When Mg3SSeTe (space group #44) is calculated with GGA-PBE (remark: doubtful), the direction-averaged hole mass mh (harmonic mean) is 0.720 m_e.
We ran rev-vdW-DF2 on Zn2GeO3 (space group P3m1) and found that its direction-averaged hole mass mh (harmonic mean) is 1.945 m_e.